According to DFT-HSE06, CsAcSeTe in R3m (-2.4% uniaxial strain along [0001]) has an average lateral strain of 0.627 %. At the r²SCAN+D3(BJ) level, Ga8TeSe7 in P3m1 (+0.75% uniaxial strain along [11-20]) shows an average lateral strain of -0.169 %. According to DFT-r2SCAN, InAgSe2 in R-3m (-0.75% axial strain in the [1-100] direction) has an average lateral strain of 0.253 %. At the r²SCAN+rVV10 level, MgSnSe2 in P6_3mc (-0.8% axial strain in the [1-100] direction) shows an average lateral strain of 0.284 %. According to DFT-r2SCAN, In2P2S2Te5Se in P1 (+0.5% axial strain in the [010] direction) has an average lateral strain of -0.167 %. According to DFT-r2SCAN, Al3GaN4 in P3m1 (-0.75% axial strain in the [0001] direction) has an average lateral strain of 0.147 %. At the DFT-r2SCAN level, Ga3InPAs3 in R3m (+3% axial strain in the [1-100] direction) shows an average lateral strain of -0.649 %. At the DFT-r2SCAN level, ZnBeSeTe in R3m (+4.5% axial strain in the [1-100] direction) shows an average lateral strain of -1.004 %.